Calculated properties

Within r2SCAN+rVV10, an inhibitor layer of CF3C2H4SH (bound by CF3C2H4SH → C3H4SF3* + ½ H2) on bare (110) face of molybdenum (grafting density 0.7 molecules/nm², 1.54 nm² simulation cell) (remark: its electronic state is in doubt) is found to have a mean d_S-Mo at the adsorbate-surface interface of 2.44 angstrom, a Bader charge of the largest adsorbed moiety of a molecule, averaged over the molecules of -0.67 e and a change in the cell's dipole moment from the uninhibited surface (positive if its positive end points outward) of 0.39 e Å.